DFT results

1. indium impurity on the Si site at a graded Si(110)/SiO2 interface, 0.8×10¹⁴ cm⁻²: DFT (r2SCAN) (remark: includes band bending; an idealized interface; this method failed its lab check) potential step from the dopant (rise of SiO2's bands against Si's) 0.10 eV